Calculated properties

SrCaCuSb2 in Cmc21
functional: r²SCAN+rVV10
bulk resistivity times mean free path along the axis where the product is largest: 64.2 ×10⁻¹⁶ Ω m²

ScCu2Zn10 in Fmmm
functional: r²SCAN
bulk resistivity times mean free path along the axis where the product is largest: 13.6 ×10⁻¹⁶ Ω m²

Zr3Mn in P4/mmm
functional: r²SCAN
bulk resistivity times mean free path along the axis where the product is largest: 25.7 ×10⁻¹⁶ Ω m²

CaNi3Sn2 in P63/mmc, no. 194
functional: r²SCAN
bulk resistivity times mean free path along the axis where the product is largest: 48.8 ×10⁻¹⁶ Ω m²

ScMo3B4 in Amm2, no. 38
functional: r²SCAN
bulk resistivity times mean free path along the axis where the product is largest: 15.8 ×10⁻¹⁶ Ω m²

CuMnHfS4 in Imma, no. 74
functional: r²SCAN
bulk resistivity times mean free path along the axis where the product is largest: 907 ×10⁻¹⁶ Ω m²

Ti3Pt3Al2 in P63/mcm, no. 193
functional: r²SCAN
bulk resistivity times mean free path along the axis where the product is largest: 32.1 ×10⁻¹⁶ Ω m²

SrRhGa4 in Cmcm
functional: r²SCAN
bulk resistivity times mean free path along the axis where the product is largest: 21.8 ×10⁻¹⁶ Ω m²

HfNiZn5 in P4/mmm, no. 123
functional: r²SCAN
bulk resistivity times mean free path along the axis where the product is largest: 14.0 ×10⁻¹⁶ Ω m²

Gd2Ni2In in Cmmm, no. 65
functional: r²SCAN
bulk resistivity times mean free path along the axis where the product is largest: 28.9 ×10⁻¹⁶ Ω m²

LaNi2GaN in Cmcm, no. 63
functional: r²SCAN
bulk resistivity times mean free path along the axis where the product is largest: 22.5 ×10⁻¹⁶ Ω m²

SrCu4Ag in Cmmm, no. 65
functional: r²SCAN
bulk resistivity times mean free path along the axis where the product is largest: 15.7 ×10⁻¹⁶ Ω m²

Nd3Ni13B2 in P6/mmm, no. 191
functional: r²SCAN
bulk resistivity times mean free path along the axis where the product is largest: 23.7 ×10⁻¹⁶ Ω m²

Ti2NbIr in P42/mmc
functional: r²SCAN
bulk resistivity times mean free path along the axis where the product is largest: 14.6 ×10⁻¹⁶ Ω m²

CaSc2 in P4/nmm, no. 129
functional: r²SCAN
bulk resistivity times mean free path along the axis where the product is largest: 73.9 ×10⁻¹⁶ Ω m²
current spin polarisation P: -53 %

Ta5NbSn2 in P-4m2, no. 115
functional: r²SCAN
bulk resistivity times mean free path along the axis where the product is largest: 11.9 ×10⁻¹⁶ Ω m²

Cu2PdSn in Pmmn
functional: r²SCAN
bulk resistivity times mean free path along the axis where the product is largest: 11.3 ×10⁻¹⁶ Ω m²

Ag5Au3 in Cmmm, no. 65
functional: r²SCAN
bulk resistivity times mean free path along the axis where the product is largest: 10.6 ×10⁻¹⁶ Ω m²

Pd2PtCu in Cmcm, no. 63
functional: r²SCAN
bulk resistivity times mean free path along the axis where the product is largest: 10.3 ×10⁻¹⁶ Ω m²
current spin polarisation P: 10 %

NaPt3B in P6/mmm, no. 191
functional: r²SCAN
bulk resistivity times mean free path along the axis where the product is largest: 14.0 ×10⁻¹⁶ Ω m²

SrRh2Sb2 in I4/mmm, no. 139
functional: r²SCAN
bulk resistivity times mean free path along the axis where the product is largest: 17.3 ×10⁻¹⁶ Ω m²
current spin polarisation P: 32 %

CaY2Ni4Ga2 in C2/m, no. 12
functional: r²SCAN
bulk resistivity times mean free path along the axis where the product is largest: 27.5 ×10⁻¹⁶ Ω m²

Y2Pt4GaAl3 in P-4m2, no. 115
functional: r²SCAN
bulk resistivity times mean free path along the axis where the product is largest: 37.9 ×10⁻¹⁶ Ω m²

PdPt2Zn4 in I4/mmm, no. 139
functional: r²SCAN
bulk resistivity times mean free path along the axis where the product is largest: 32.1 ×10⁻¹⁶ Ω m²

Sc5Ir6Al in Immm, no. 71
functional: r²SCAN
bulk resistivity times mean free path along the axis where the product is largest: 59.9 ×10⁻¹⁶ Ω m²

Co2MnSi in P4/mmm, no. 123
functional: r²SCAN
bulk resistivity times mean free path along the axis where the product is largest: 16.0 ×10⁻¹⁶ Ω m²
current spin polarisation P: 100 %

WPt9Al2 in P4/mmm, no. 123
functional: r²SCAN
bulk resistivity times mean free path along the axis where the product is largest: 47.0 ×10⁻¹⁶ Ω m²

K6O3Cl in P21/m, no. 11
functional: r²SCAN+rVV10
bulk resistivity times mean free path along the axis where the product is largest: 616 ×10⁻¹⁶ Ω m²
current spin polarisation P: -100 %

Ti2V3Mo4 in P-3m1, no. 164
functional: r²SCAN
bulk resistivity times mean free path along the axis where the product is largest: 9.39 ×10⁻¹⁶ Ω m²

Zr2W3Si4 in Pnma
functional: r²SCAN
bulk resistivity times mean free path along the axis where the product is largest: 40.2 ×10⁻¹⁶ Ω m²

TiOsP in P-62m, no. 189
functional: r²SCAN
bulk resistivity times mean free path along the axis where the product is largest: 29.6 ×10⁻¹⁶ Ω m²

Mg5Ga4Sn in P4/mmm, no. 123
functional: r²SCAN
bulk resistivity times mean free path along the axis where the product is largest: 10.3 ×10⁻¹⁶ Ω m²